With HSE06 on r2SCAN geometries, we obtain for an H atom (of a hydroxyl; nearest O at 0.981 and 1.99 Å; its O has In at 2.19 Å (which has 6 O), In at 2.23 Å (6 O), Ga at 2.24 Å (6 O)) at interstitial H (charge -1; as a hydroxyl; nearest metals Ga at 2.6 Å, In at 2.7 Å, In at 2.7 Å, In at 2.8 Å and Ga at 3.0 Å) in a-In-Ga-O (cation ratio In:Ga = 2:1) (remark: such values missed their lab check, which had only other elements; a learned potential made the glass; it may ionize in a larger cell; metals trap two of the electrons, and in HSE06 such forms are almost never as stable as charge +1) a quadrupole coupling C_Q of ²H of 0.250 MHz and a field-gradient asymmetry η of 0.04.
With PBE0-D3(BJ)/SMD//B3LYP-D4, we obtain for HO2⁻ oxidation of the Si-Si bond in SiF3-Si(GeH3)3, a cluster model of SiGe, in water (3 additional explicit water molecules, 1 M etchant, stepwise oxidation) (remark: this method missed its lab check; no saddle was found, so a constrained structure stands in for it) a Gibbs energy of the first transition state relative to the separated reactants (Si-O forms, 25 °C) of 31.9 kJ/mol.
Calculations on cleavage on the (01-12) plane of SiO2 (space group P3121) (α-quartz structure, cut between atomic planes 0.23 Å apart, with O outermost on one side and Si on the other) with PBEsol on rescaled r2SCAN geometries (remark: not checked against measurements; a lower magnetic state may have been missed; may depend on the slab's thickness; the indices depend on the axes' setting, which may be turned 180° about c from the usual one) yield a rigid work of separation (both faces together, unrelaxed) of 6.62 J/m².
Calculations on a neutral As atom on Ge's site in Cl/Ge(110) (periodic surface cell, 1.36 nm²) with r2SCAN+rVV10 (remark: this method missed its lab check; includes the strain of a crowded layer; its electronic state is in doubt) yield a segregation energy from the sixth atomic layer to the third atomic layer (negative if favourable) of -0.08 eV.
Calculations on the first transition state in the aqueous cleavage of the Ge-Ge bond of Ge(SiH3)2(OH)-GeH3 (a cluster model of SiGe) by HF2⁻ (3 further explicit waters, etchant at 1 mol/L, direct path with no adduct; at this point: Ge-F forms and Ge-Ge breaks) with B3LYP-D4/C-PCM (remark: the vibrations don't confirm a saddle) yield a magnitude of the imaginary frequency of 16 cm-1.
Calculations on Mo incorporated on the Al sublattice in AlN (aluminium nitride) (overall spin moment 3 μB when the defect charge is 0, 4 μB when it is -1, metastable arrangement when it is 0) with HISS (remark: such barriers missed their lab check, and real ones can be far lower) yield a classical capture barrier from the configuration-coordinate curves (electron capture at charge 0) of 0.46 eV and a Marcus capture barrier (electron capture at charge 0) of 0.37 eV.
Calculations on an O atom (bonded to 1 Zr at 2.12 Å, 2 W at 2.15 to 2.17 Å and 1 La at 2.53 Å; bonded to the added La; 1.5 Å outside the electrode's outer plane that the polarization points towards) at La on Zr's site (2.7 Å into the orthorhombic Hf0.5Zr0.5O2 from the electrode's outer plane that the polarization points towards) in a stack of orthorhombic Hf0.5Zr0.5O2 between W(001) electrodes with 6.0 more O per nm² with PBEsol ΔSCF on r2SCAN geometries (remark: atoms' shifts narrowly missed their lab check; one small model of the interface; the stack has a lower, rebuilt form; includes a wider rearrangement of the stack; the oxide's binding energies are probably too high) yield a core-level O 1s binding energy (from the Fermi level, calibrated to one measured line) of 530.87 eV.
With harmonic transition-state theory on r2SCAN+rVV10//rev-vdW-DF2, we obtain for the reaction Ir(cyclo[CH2CH2CHCHCH2CHCHCH])(MeCp)* → Ir(MeCp)* + cyclo[CH2CH2CHCHCH2CHCHCH]* on Ir(100) (remark: the same calculation in rev-vdW-DF2 missed its lab check on barriers; an adsorbate's ring lies on the surface, and has nearly left its metal; close to its periodic image, so may depend on the cell's size; DFT didn't follow the whole path) a log10 of the forward rate constant in s⁻¹ (200 °C) of 0.2, a log10 of the forward rate constant in s⁻¹ (300 °C) of 2.4 and a log10 of the forward rate constant in s⁻¹ (400 °C) of 3.9.
With PBEsol on HSE06 geometries, we obtain for Ca on Ga's site in wurtzite GaN (space group P63mc) (charge 0, spin 1/2, about Cs symmetry, nucleus: Ga with 4 N at 1.93 to 1.95 Å, 4.67 Å from the atom with the most spin, mean of 2 alike) (remark: the isotropic part lacks core polarization) an isotropic ⁶⁹Ga hyperfine coupling a of -9.91 MHz and an axial ⁶⁹Ga hyperfine coupling b (A∥ = a + 2b) of 2.46 MHz.
With r2SCAN+rVV10, we obtain for the (100) surface of rock salt (Fm-3m) ZnO (Δμ_H2O = -1.5 eV relative to a free H2O molecule at 0 K, lowest-energy termination found) (remark: not checked against measurements) a surface energy of 1.08 J/m² and a water coverage of 0 H2O per nm².
Calculations on an extra Mg atom in amorphous La2Si2O7 (charge +2, Fermi level at mid-gap, mean over cells' lowest sites) with r2SCAN+rVV10 on r2SCAN geometries (remark: not checked against measurements; a learned potential made the glass; the glass settled further in some cells) yield a solution energy (against bulk Mg) of -3.78 eV and a solution energy (against a free Mg atom) of -5.60 eV.
With r2SCAN ΔSCF on r2SCAN+rVV10 geometries, we obtain for a C atom (in C2H6In; bonded to 3 H and In; one of 2 alike) of the adsorbed product of the step InMe3 → InMe2* + Me* on bare rutile TiO2(110) (coverage 0.87 per nm²) (remark: its lab check passed, but had no case like this; the product may have lower forms) a core-level C 1s binding energy (from the vacuum level of the adsorbate-free surface, calibrated to one measured line) of 289.54 eV.
Calculations on Zn on Si's site in Pd2Si (space group P-62m) (the lowest of the inequivalent sites, rich limits set by the pure elements or spontaneous vacancies, ignoring other compounds) with PBEsol on r2SCAN geometries (remark: not checked against measurements) yield a solution energy (Pd-rich, Zn from bulk Zn) of -1.46 eV and a solution energy (Si-rich, Zn from bulk Zn) of 0.83 eV.
With optB88-vdW//rev-vdW-DF2, we obtain for the reaction Si2H6* → 2 SiH3* on Si-terminated IrSi(011) (axes b < a < c) precovered with 2.5 CH2CHCH2 per nm² (cell cross-section 1.57 nm^2) (remark: the same calculation in rev-vdW-DF2 missed its lab check on clean surfaces' barriers; the path may rise further; any barrier to entering the layer is left out; only an estimate, as no saddle converged) an energy of the transition state relative to the gas-phase reactant of -0.08 eV.
Calculations on N incorporated on the O sublattice neighboring Sc incorporated on the Hf sublattice in monoclinic hafnium(IV) oxide (most favourable atomic arrangement for each defect charge) with HSE06 (remark: not checked against measurements) yield a relaxation volume (charge +1, Fermi level at the valence band top) of 1.6 Å³ and a relaxation volume (charge +1, Fermi level at the conduction band bottom) of 1.6 Å³.
Calculations on the clean distorted cubic TaN(100) surface with an adsorbed Mn_5 cluster (most stable configuration found, no reaction with the surface) with r2SCAN+rVV10 (remark: this method missed its lab check; rests on an intact structure that is metastable against reacting with the surface; the slab's magnetism may be an artefact; a soft, vacancy-free slab, unlike the real crystal) yield a binding energy per atom against isolated adatoms (positive if bound) of 0.61 eV.
Calculations on the reaction TiCp2* → Ti(Cp)* + (Cp)* on Si-terminated C49-TiSi2(021) (axes a < c < b) with harmonic transition-state theory on rev-vdW-DF2 (remark: this method missed its lab check on barriers) yield a log10 of the backward rate constant in s⁻¹ (300 °C, per site at unit coverages) of 0.6.
Calculations on gaseous SI2 (name: sulfur diiodide) with binary-encounter-Bethe (BEB) theory on G0W0 levels//ωB97X-D3(BJ) (remark: not checked against measurements) yield a total electron-impact ionization cross section at 70 eV of 14.7 Å², a total electron-impact ionization cross section at 100 eV of 13.4 Å², a total electron-impact ionization cross section at 200 eV of 9.65 Å², a total electron-impact ionization cross section at 500 eV of 5.26 Å² and a total electron-impact ionization cross section at 1000 eV of 3.09 Å².
With PBEsol on HSE06 geometries, we obtain for Au incorporated on the Si sublattice in 3C-carborundum (3C polytype, charge 0, spin 3/2, about Td symmetry, nucleus: Si with 4 C at 1.85 to 1.89 Å, 3.12 Å from the atom with the most spin, mean of 12 alike) a net spin on the atom (in its Voronoi cell) of 0.022 electrons.
With r2SCAN, we obtain for an H atom (neighbours Zn at 1.63 Å (which has 3 O), Zn at 1.87 Å (3 O); nearest O at 2.49 and 2.70 Å) at an O vacancy holding one H (charge -1; as H on metal; the missing O was bonded to 1 Ga and 2 Zn; nearest metals Ga at 1.5 Å, Zn at 1.5 Å, Zn at 1.9 Å, Zn at 3.1 Å and Zn at 3.2 Å) in amorphous Ga-Zn oxide (Ga:Zn = 1:5) (remark: such values missed their lab check, which had only other elements; a learned potential made the glass; it may ionize in a larger cell; metals trap two of the electrons, and in HSE06 such forms are almost never as stable as charge +1) a quadrupole coupling C_Q of ²H of 0.046 MHz and a field-gradient asymmetry η of 0.53.
With r2SCAN, we obtain for Mn at the coincidence interface of Ir(111) with Si-terminated 3C-SiC(111) (one solute atom per 0.77 nm², matched at 4:3 surface cells, rotated by 30°, SiC strained by 1.9% and 1.9%) (remark: not checked against measurements; an idealized interface, with no sites tried inside the SiC) a segregation energy from a substitutional site in bulk Ir (negative if bound) (most stable site) of -0.39 eV.
With PBE0-D3(BJ)/SMD//B3LYP-D4, we obtain for the aqueous cleavage of the Si-O bond of Si(CH2CH2CF3)(CH3)2-OSiH3 (a cluster model of a silylated oxide or low-k film) by H3PO4 (3 additional explicit water molecules, 1 M etchant, direct pathway without adduct formation) (remark: this method missed its lab check) a Gibbs energy barrier at 25 °C (largest rise from the reactants or any minimum reached first) of 105.8 kJ/mol and a log10 of the Eyring rate per bond in s⁻¹ (25 °C, 1 mol/L of etchant) of -5.7.
Calculations on single Y atom on freestanding 1T-HfSe2 monolayer with two Se vacancies at nearest sites on opposite faces with HSE06+rVV10 on r2SCAN+rVV10 geometries (remark: the same calculation in r2SCAN+rVV10 missed its lab check; may not be converged; the empty opening is metastable) yield an energy relative to the free atom (at the transition state for passing through) of -3.26 eV and an energy relative to an adatom on the pristine sheet (at the transition state for passing through) of 0.88 eV.
Calculations on gaseous Sn(CF3) (name: (trifluoromethyl)tin) with binary-encounter-Bethe (BEB) theory on G0W0 levels//ωB97X-D3(BJ) (remark: not checked against measurements) yield an electron-impact ionization rate coefficient (Maxwellian electrons, kT = 2 eV) of 5.7e-16 m³/s, an electron-impact ionization rate coefficient (Maxwellian electrons, kT = 3 eV) of 3.1e-15 m³/s, an electron-impact ionization rate coefficient (Maxwellian electrons, kT = 5 eV) of 1.5e-14 m³/s and an electron-impact ionization rate coefficient (Maxwellian electrons, kT = 10 eV) of 6.5e-14 m³/s.